Computed values

Calculations on orthorhombic Pca2₁ ZrO<sub>2</sub> ((011) orientation, -1% biaxial strain, uniform P reversal, polar ↔ spacer layer exchange) with r²SCAN+rVV10 (remark: this method missed its lab check; real films switch at far lower fields) yield a forward intrinsic coercive field (maximum-slope estimate from the switching path) of 10.3 MV/cm and a homogeneous-switching coercive field from the path's steepest slope, backward of 10.3 MV/cm.
Calculations on HfO<sub>2</sub>:Sc (Pca2₁, 6.25% cation-site substitution, 1.56% of O sites vacant for charge balance) (Hf<sub>30</sub>Sc<sub>2</sub>O<sub>63</sub> SQS (one configuration), (001) film strained biaxially by +2%, collective polarization reversal, anions crossing the cation planes, Pbcm-mediated) with LDA (remark: the same calculation in r2SCAN+rVV10 missed its lab check; real films switch at far lower fields) yield a forward intrinsic coercive field (maximum-slope estimate from the switching path) of 17.6 MV/cm and a homogeneous-switching coercive field from the path's steepest slope, backward of 17.4 MV/cm.